Crystal; Space group; Functional; Result
Au6 Ge1 Mn1; I4/mmm, No. 139; r2SCAN; "Mn 3d contribution to N(E_F) in states per eV per Mn atom 0.29; Au 5d contribution to N(E_F) in states per eV per Au atom 0.077; Ge 4s contribution to N(E_F) in states per eV per Ge atom 0.087; Ge 4p contribution to N(E_F) in states per eV per Ge atom 0.39"
Fe2 Ir1; C2/m, No. 12; r2SCAN; "Fe 3d contribution to N(E_F) in states per eV per Fe atom 0.41; Ir 5d contribution to N(E_F) in states per eV per Ir atom 0.50"